- Ba₃Y₂Hf₂Si₁₆N₂₈ (space group P3m1): r²SCAN elastic shear modulus 125 GPa, E-modulus 309 GPa
- Nb₂Ni₅Cu (space group P4/mmm): r²SCAN elastic shear modulus 87 GPa, E-modulus 231 GPa
- ordered AcAs₀.₂₅P₀.₇₅ (space group Pm3̄m): r²SCAN+rVV10 elastic shear modulus 44 GPa, E-modulus 110 GPa
- La₂HfN₃ (space group P3̄m1): r²SCAN elastic shear modulus 97 GPa, E-modulus 245 GPa
- Hf₃Ti₃C₂N₃ (space group P2₁/m): r²SCAN elastic shear modulus 154 GPa, E-modulus 377 GPa
- Si₉O₄N₆ (space group Cm): r²SCAN elastic shear modulus 87 GPa, E-modulus 213 GPa
- CuPd₇S₈ (space group P2/m): r²SCAN elastic shear modulus 33 GPa, E-modulus 90 GPa
- Ba₄Sr₂Ti₂V₃O₁₆ (space group I4/mmm): r²SCAN elastic shear modulus 100 GPa, E-modulus 249 GPa